DFT results

FeOCl-type zirconium nitride bromide, at 300 K | r2SCAN+rVV10 | lattice thermal conductivity κ_L of an individual 100 nm crystallite along the a axis: 9.5 W/mK | intragrain lattice thermal conductivity along b for a grain size of 100 nm: 6.9 W/mK | lattice thermal conductivity along the c axis within a single 100 nm grain: 0.50 W/mK